Computed values

Ti$_{3}$Sn$_{2}$Sb$_{2}$ (110) surface [#12], 8.0 Å slab by DFT (PBEsol) => workfunction 4.1 eV
SiC [#119], Ga substituting for Si (Ga$_{Si}$), -1.2% (001) epitaxial strain, dopant fraction 1/16 by SevenNet-0+D3(BJ) (machine-learned potential) => substitution energy E$_{sub}$ 1.8 eV
w-BN (11-20) surface [#186], 5.1 Å slab by DFT (PBEsol) => surface energy γ 2.5 J/m²
Pt$_{4}$SeS$_{3}$Te$_{4}$, ultrathin sheet by DFT (PBEsol) (remark: doubtful) => electron affinity χ 5.2 eV